Simulation summary

1. CuGaP2Cl4 in #68: r2SCAN+rVV10 shifted to the HSE06 gap index of refraction along a at a wavelength of 589 nm 2.03, index of refraction along b at a wavelength of 589 nm 2.15, index of refraction for c-polarized light (589 nm) 2.02
2. Zn2MoO4(TeO3) in #4: r2SCAN shifted to the HSE06 gap index of refraction along b at a wavelength of 589 nm 2.04, principal index of refraction at λ = 589 nm with vibration direction 39° from c 2.04, refractive index at 589 nm for light polarized at 49° to a 2.07
3. CH4BaN6O4 in #2: r2SCAN+rVV10 shifted to the HSE06 gap refractive index at 589 nm for light polarized at 18° to a 1.56, principal refractive index at 589 nm (33° from b) 1.86, principal index of refraction at λ = 589 nm with vibration direction 26° from c 2.07
4. KNO3 phase IV in Pnma: r2SCAN shifted to the HSE06 gap index of refraction along a at a wavelength of 589 nm 1.50, index of refraction along b at a wavelength of 589 nm 1.67, index of refraction for c-polarized light (589 nm) 1.56 [experimental value: refractive index 1.335 (at 589 nm, lower of two listed indices)]
5. CsAtBr4 in #15: r2SCAN+rVV10 shifted to the HSE06 gap principal index of refraction at λ = 589 nm with vibration direction 13° from c 2.15, index of refraction along b at a wavelength of 589 nm 2.29, refractive index at 589 nm for light polarized at 19° to a 2.62
6. HgZnNiF6 in #163: r2SCAN+U shifted to the HSE06 gap index of refraction at 589 nm for light polarized perpendicular to the c-axis 1.64, index of refraction for c-polarized light (589 nm) 1.63
7. K2BaGeO4 in #82: r2SCAN shifted to the HSE06 gap index of refraction at 589 nm for light polarized perpendicular to the c-axis 1.69, index of refraction for c-polarized light (589 nm) 1.68
8. CsNa2TlI4 in #10: r2SCAN shifted to the HSE06 gap with spin–orbit coupling refractive index at 589 nm for light polarized at 5° to a 2.03, index of refraction along b at a wavelength of 589 nm 2.04, refractive index at 589 nm nearly normal to the ab plane 2.12
9. Na3Mn2PuO6 in #12: r2SCAN+U shifted to the HSE06 gap refractive index at 589 nm for light polarized at 28° to a 1.69, refractive index at 589 nm nearly normal to the ab plane 1.92, principal refractive index at 589 nm (29° from b) 2.13
10. CrP5O15 in #11: r2SCAN+U+rVV10 shifted to the HSE06 gap principal index of refraction at λ = 589 nm with vibration direction 15° from c 0.11, index of refraction along b at a wavelength of 589 nm 1.68, refractive index at 589 nm for light polarized at 28° to a 1.86
11. C16H13ClINO in #2: r2SCAN+rVV10 shifted to the HSE06 gap refractive index at 589 nm for light polarized at 40° to a 1.77, principal index of refraction at λ = 589 nm with vibration direction 19° from c 2.00, principal refractive index at 589 nm (16° from b) 2.03
12. FeSc2NpO8 in #65: r2SCAN+U shifted to the HSE06 gap index of refraction along a at a wavelength of 589 nm 2.44, index of refraction along b at a wavelength of 589 nm 2.27, index of refraction for c-polarized light (589 nm) 2.56
13. C11H13NO3 in #2: r2SCAN+rVV10 shifted to the HSE06 gap principal refractive index at 589 nm (39° from b) 1.51, refractive index at 589 nm for light polarized at 31° to a 1.86, principal index of refraction at λ = 589 nm with vibration direction 45° from c 1.96
14. K2ZnPo2 in #72: r2SCAN+rVV10 shifted to the HSE06 gap index of refraction along a at a wavelength of 589 nm 2.74, index of refraction along b at a wavelength of 589 nm 2.80, index of refraction for c-polarized light (589 nm) 2.92
15. SnTaF7 in P21/m: r2SCAN shifted to the HSE06 gap principal index of refraction at λ = 589 nm with vibration direction 19° from c 1.73, refractive index at 589 nm for light polarized at 17° to a 1.74, index of refraction along b at a wavelength of 589 nm 1.74
16. NaICl3 in #12: r2SCAN+rVV10 shifted to the HSE06 gap refractive index at 589 nm for light polarized at 25° to a 1.76, index of refraction along b at a wavelength of 589 nm 2.96, principal index of refraction at λ = 589 nm with vibration direction 23° from c 5.09
17. C30H24CdN4O8 in P-1: r2SCAN+rVV10 shifted to the HSE06 gap principal index of refraction at λ = 589 nm with vibration direction 52° from c 1.56, principal index of refraction at λ = 589 nm with vibration direction 51° from c 1.94, principal refractive index at 589 nm (43° from b) 2.15
18. Si2Te2I in #2: r2SCAN+rVV10 shifted to the HSE06 gap principal refractive index at 589 nm (56° from b) 2.73, principal index of refraction at λ = 589 nm with vibration direction 17° from c 2.80, refractive index at 589 nm for light polarized at 29° to a 3.03
19. NaYI4 in #10: r2SCAN shifted to the HSE06 gap with spin–orbit coupling refractive index at 589 nm for light polarized at 39° to a 2.06, index of refraction along b at a wavelength of 589 nm 2.10, principal index of refraction at λ = 589 nm with vibration direction 39° from c 2.13
20. Ca2Br3Cl in P-3m1: r2SCAN+rVV10 shifted to the HSE06 gap index of refraction at 589 nm for light polarized perpendicular to the c-axis 1.77, index of refraction for c-polarized light (589 nm) 1.74
21. Bi3CuS5 in #12: r2SCAN shifted to the HSE06 gap principal index of refraction at λ = 589 nm with vibration direction 28° from c 4.10, refractive index at 589 nm for light polarized at 32° to a 4.59, index of refraction along b at a wavelength of 589 nm 4.78
22. Cs4H2IBr in #10: r2SCAN+rVV10 shifted to the HSE06 gap index of refraction along b at a wavelength of 589 nm 1.72, index of refraction along a at a wavelength of 589 nm 1.72, n(589 nm, E ⊥ ab) 1.74
23. AlNb3(PO4)6 in #146: r2SCAN shifted to the HSE06 gap index of refraction at 589 nm for light polarized perpendicular to the c-axis 1.82, index of refraction for c-polarized light (589 nm) 1.80
24. painite (CaAl9ZrO15(BO3)): r2SCAN shifted to the HSE06 gap index of refraction at 589 nm for light polarized perpendicular to the c-axis 1.78, index of refraction for c-polarized light (589 nm) 1.75 [experimental value: refractive index 1.816 (painite, at 589 nm, in the basal plane), refractive index 1.788 (painite, at 589 nm, along c)]